Computed values

1. 3C-SiC (F-43m) with As on 3.7% of the C sites (1.8×10²¹ cm⁻³), periodic array of neutral dopants, at the undoped r2SCAN lattice, no spin-orbit coupling: HSE06 on r2SCAN geometries (remark: this method missed its lab check) optical effective mass m*<sub>opt</sub> from rigidly filling the undoped host's conduction band with as many electrons 0.371 m_e, bare plasma energy for the same number of electrons in the rigid bands of the undoped host 2.58 eV
2. germanium (Ge), zirconium interstitial migration, path: the lowest for long-range travel, charge +2: DFT-PBEsol (remark: the same calculation in r2SCAN missed its lab check) migration volume (positive if pressure raises the barrier) 12.3 Å^3, dE_m/dε for in-plane biaxial strain, (001) plane (ε > 0 in tension) -61 meV/%, min. dE_m/dε over orientations (uniaxial stress ∥ [110], tensile ε > 0) -38 meV/%, largest (most positive) strain coefficient of the migration energy among orientations, under uniaxial tension along [110] -21 meV/%
3. a-InGaZnO<sub>4</sub> (cooling rate 3 K/ps), O atom (bonded to 1 In and 2 Ga; 3.08 Å from the defect) at an O vacancy holding one H (charge -1; as H on metal; the missing O was bonded to 3 In; nearest metals In at 1.6 Å, In at 2.1 Å, In at 2.2 Å, Ga at 2.9 Å and Ga at 3.5 Å): DFT-r2SCAN (remark: such values missed their lab check; a learned potential made the glass; metals trap two of the electrons, and in HSE06 such forms are almost never as stable as charge +1) ¹⁷O quadrupolar coupling constant C_Q 2.30 MHz, quadrupolar asymmetry parameter η<sub>Q</sub> 0.12
4. the reaction SiClN(CH3)2* → SiN(CH3)2* + Cl* on Ni-terminated δ-Ni2Si(100) (axes b < a < c): rev-vdW-DF2 Si-Cl bond length in the transition state (breaking bond) 2.60 Å, magnitude of the imaginary vibrational wavenumber at the saddle point, slab kept rigid 84 cm-1, q<sub>ads</sub>(TS), net Bader charge 0.16 e, ZPE correction to E<sub>a</sub>,fwd -0.04 eV
5. H at an interstitial site in amorphous Ga-Zn oxide (Ga:Zn = 1:5 at. ratio): DFT-HSE06 (remark: a learned potential made the glass; not checked against measurements; the RPA puts such levels lower in energy) standard deviation across defect sites of the +1/-1 thermodynamic transition level (non-hydride configurations excluded at charge -1) 0.21 eV
6. monoclinic ZrO2 (P21/c), Cu on Zr's site, charge -2, spin 1/2, about C1 symmetry, nucleus: Zr with 7 O at 2.01 to 2.31 Å, 3.6 Å from the atom with the most spin: PBEsol on HSE06 geometries (remark: hardly checked against measurements for such a metal; the isotropic part lacks core polarization) b(⁹¹Zr) (axial hf coupling, A∥ = a + 2b) -1.07 MHz
7. gas-phase dissociation Ir(chd) → Ir + chd, chd: 1,3-cyclohexadiene: PBE0-D3(BJ)//ωB97X-D3(BJ) (remark: not checked against measurements; includes a large, rough spin-orbit shift) BDE(0 K) 2.36 eV
8. amorphous In-Ga-Zn oxide (In:Ga:Zn = 2:1:3), In atom (bonded to 6 O; 2.54 Å from the defect) at interstitial H (charge -1; as a hydroxyl; nearest metals Ga at 2.4 Å, Zn at 2.5 Å, Zn at 2.5 Å, In at 2.5 Å and Zn at 2.6 Å): DFT-r2SCAN (remark: such values missed their lab check, which had only other elements; a learned potential made the glass; it may ionize in a larger cell; metals trap two of the electrons, and in HSE06 such forms are almost never as stable as charge +1; includes a lasting rearrangement of the glass) C_Q(¹¹⁵In) 167 MHz, quadrupolar asymmetry parameter η<sub>Q</sub> 0.54
9. gas-phase dissociative ionization e⁻ + HfEtCl → HfEt⁺ (rearranged) + Cl + 2 e⁻: CCSD(T)//ωB97X-D3(BJ) (remark: not checked against measurements; the spin-orbit correction may lower a closed shell slightly too much) minimum energy thermochemically required for the reaction at 0 K 11.68 eV
10. Σ3 (111) symmetric tilt grain boundary about the [1-10] axis in CsCl-type RuAl, with Mn substituting for Al, 1.62 solute atoms per nm²: PBEsol + Landauer transport (remark: the same calculation in r2SCAN missed its lab check on pure metals' clean boundaries; the solute hardly binds there; the solute's site lies off the boundary plane; what a magnetic solute adds depends strongly on the functional; may not be converged) specific resistance for spin-up electrons 3.24 fΩ m², spin-down resistance-area product 3.01 fΩ m²
11. free-standing (100) slab of tetragonal (P42/nmc) HfO<sub>2</sub> with 8 cation layers, indexed on a 3.6 × 3.6 × 5.2 Å cell, at -1.5% biaxial strain, bare: PBEsol on r2SCAN+rVV10 geometries (remark: not checked against measurements) ΔE<sub>bulk</sub> of the parent crystal at the same strain vs. the strain-free m-phase (P21/c) 148.8 meV per cation
12. rutile modification of TiO<sub>2</sub>, (001) film clamped to the lattice of IrO2, space group P42/mnm: DFT-PBEsol (remark: not checked against measurements) strain energy referenced to the fully relaxed, stress-free cell 50.6 meV per formula unit, mean in-plane stress σ<sub>∥</sub> (tension positive) -10.4 GPa, biaxial strain (positive = tensile) -2.63 %
13. wurtzite GaN co-doped with Mg (16.7% of cation sites) and Zr (16.7% of cation sites), stress-free, one quasi-random Ga32Mg8Zr8N48 cell: r2SCAN+rVV10 effective coordination number of N 3.9, average bond length of N 1.988 Å
14. amorphous hydrogenated silicon carbonitride (a-SiCN:H) containing 39 at.% hydrogen (Si<sub>36</sub>N<sub>22</sub>C<sub>28</sub>H<sub>54</sub> model), one NH3 molecule, at one cell's bottleneck, in a ring of 13 Si, 10 C and 3 N atoms, centred 1.84 Å from the nearest atom of the undisturbed glass, closest contact H to H 2.01 Å, at the transition state: r2SCAN+rVV10 (remark: the glass is a bond-switching model) rigid-host harmonic ω<sub>max</sub> of the guest 3580 cm-1, harmonic vibrational frequency of the guest's 2nd highest mode with the glass atoms frozen 3550 cm-1, 3rd highest harmonic vibrational wavenumber of the guest in the rigid glass 3440 cm-1, ω<sub>harm</sub> of the guest (4th highest mode, fixed host) 1650 cm-1, ω<sub>harm</sub> of the guest (5th highest mode, fixed host) 1640 cm-1, ω<sub>harm</sub> of the guest (6th highest mode, fixed host) 1120 cm-1
15. gas-phase DEA reaction MoFCl<sub>4</sub> + e⁻ → MoFCl<sub>3</sub> + Cl⁻: CCSD(T)//ωB97X-D3(BJ) (remark: not checked against measurements; some of this molecule's thresholds have a large triples correction) minimum energy thermochemically required for the reaction at 0 K -1.44 eV
16. dissociation of O<sub>3</sub> into O<sub>2</sub> and O in the gas phase, parent molecule: ozone: ωB97M-V//ωB97X-D3(BJ) (remark: not checked against measurements; spin-contaminated) BDE(0 K) 0.69 eV
17. gas-phase EI fragmentation AlH<sub>2</sub>(NH<sub>3</sub>) + e⁻ → [AlH(NH<sub>3</sub>)]⁺ + H + 2e⁻: CCSD(T)//ωB97X-D3(BJ) (remark: not checked against measurements) minimum energy thermochemically required for the reaction at 0 K 9.09 eV
18. atomic H adsorbed on graphite(0001), coverage 0.77 per nm²: RPBE-D3//r2SCAN+rVV10 (remark: not checked against measurements) adsorption energy, negative when adsorption is favourable -0.80 eV, binding energy relative to ½ H<sub>2</sub> (negative = more stable than ½ H<sub>2</sub>) 1.49 eV
19. AlMe2(OiPr) adsorbed on α-cristobalite SiO2(101) with 4.9 Si-CH3 per nm², coverage 0.61 per nm², intact: rev-vdW-DF2//r2SCAN+rVV10 (remark: not checked against measurements; counts from the monomer, though the vapour can be largely dimers) adsorption energy, negative when adsorption is favourable -0.44 eV
20. silicon (Si), defect pair of selenium on a lattice site and selenium on a lattice site, charge 0, atom: Si with 3 Si at 2.32 to 2.34 Å and 1 Se at 2.41 Å, 2.4 Å from the defect: r2SCAN ΔSCF (remark: such values missed their lab check; one k-point can split like atoms by about 0.3 eV; the frozen core may make Si's shifts 10 to 20% too large) initial-state term of ΔE<sub>B</sub>(Si 2p) (defective minus perfect crystal) 0.64 eV
21. gas-phase oxidative addition of Si<sub>2</sub>H<sub>6</sub> to Co(CH<sub>2</sub>CHCH<sub>2</sub>)(CO)<sub>2</sub> to form Co(CH<sub>2</sub>CHCH<sub>2</sub>)(SiH<sub>3</sub>)<sub>2</sub>(CO)<sub>2</sub>: ωB97X-D3(BJ) (remark: the bond is only partly broken in the product) reaction entropy ΔS<sub>r</sub> (298 K, 1 bar) -184.9 J/(mol K), change in zero-point energy on reaction 14.5 kJ mol⁻¹
22. loss of H⁺ and H<sub>2</sub>O from [CoCl(H<sub>2</sub>O)<sub>5</sub>]⁺ to give [CoCl(OH)(H<sub>2</sub>O)<sub>3</sub>] in water: r2SCAN-D4/SMD//B3LYP-D4 with no outer waters and a literature proton hydration energy (remark: the same calculation in ωB97M-V/SMD missed its lab check; the method's mean absolute error on like measurements is 4.0 log units) acid dissociation exponent at 25 °C 8.8
23. layered hexagonal (held flat) GaN with Ca on 4.17% of the cation sites and Si on 4.17% of the cation sites, stress-free, one quasi-random Ga44Ca2Si2N48 cell: DFT-PBEsol (remark: not checked against measurements) energy relative to the wurtzite phase 443.9 meV per formula unit
24. gallium nitride (GaN), gallium-on-nitrogen antisite, charge +3, spin 1/2, about Cs symmetry, nucleus: Ga with 2 N at 2.13 Å and 3 Ga at 2.38 to 2.39 Å, part of the defect and with the most spin: PBEsol on HSE06 geometries (remark: this charge is never the stable one) atomic spin population (Voronoi partitioning) 0.292 electrons
25. gas-phase dissociative electron attachment e⁻ + TiCl(NMe2) → TiCl + NMe2⁻: r2SCAN-D4//ωB97X-D3(BJ) (remark: not checked against measurements) minimum energy thermochemically required for the reaction at 0 K 3.10 eV
26. Sn-doped tetragonal ZrO<sub>2</sub> (P42/nmc) with 12.5% of the cation sites substituted, stress-free, one quasi-random Zr28Sn4O64 cell: HSE06 on r2SCAN+rVV10 geometries (remark: not checked against measurements) ΔE<sub>HOMO</sub> relative to the polar Pca2_1 phase, aligned at the anions -0.14 eV, conduction-band offset relative to the polar Pca21 phase (anion-aligned) 0.04 eV
27. aluminum (Al), diffusion of aluminum-site molybdenum via aluminum vacancies, path: the lowest for long-range travel: DFT-PBEsol E<sub>mig</sub> 2.35 eV
28. amorphous Al<sub>2</sub>O<sub>3</sub> with 7.2 OH/nm², reaction OH* + Hacac → acac* + H2O (Hacac = acetylacetone (enol)), 1.11 nm² cell: optB88-vdW//r2SCAN+rVV10 (remark: r2SCAN+rVV10 missed its lab check on barriers; one patch of a glass that a learned potential made; the slab has a lower form) activation barrier from the adsorbed state 0.65 eV, E<sub>TS</sub> − E(separated reactants) -0.87 eV
29. pristine W(110) compared to a-SiO<sub>2</sub> with a surface OH density of 4.1 per nm², initial uptake of tetrakis(ethylmethylamido)hafnium after the inhibitor (dimethylamino)trimethylsilane (100 Pa; a layer with a one-molecule gap in each cell wherever it stays), precursor at 10 Pa: transition-state theory on r2SCAN+rVV10 (no better than guessing on published processes) (remark: this method missed its lab check on sticking probabilities; first steps on ideal surfaces, not a film's selectivity; one patch of a glass that a learned potential made; the slab has a lower form; this approach missed its lab check on selectivity; uptake on SiO2 is rough) log10 of the uptake selectivity for W(110) over SiO<sub>2</sub> (ratio of rates) at 150 °C 7.2, log10 of the uptake selectivity for W(110) over SiO<sub>2</sub> (ratio of rates) at 250 °C 8.1
30. tungsten (W), niobium on a lattice site: RPBE (remark: the same calculation in PBEsol missed its lab check) trace of the relaxation volume tensor 1.6 Å^3, dE_f/dε for biaxial strain in the (110) plane, tension positive -35 meV/%, formation energy change per unit tensile strain under [100] uniaxial stress -13 meV/%
31. gaseous CFCl3⁺, doublet, in loosely held pieces, cation of: trichlorofluoromethane: ωB97X-D3(BJ) ZPE 0.300 eV, ω<sub>min</sub> (harmonic) 55 cm-1, highest harmonic frequency ω<sub>max</sub> 1410 cm-1
32. the reaction CH3NHCH2* → CH3NHCH* + H* on Al/Co-terminated CoAl(110): rev-vdW-DF2 (remark: not checked against measurements) reaction energy E<sub>rxn</sub>, non-interacting separate adsorbates -0.35 eV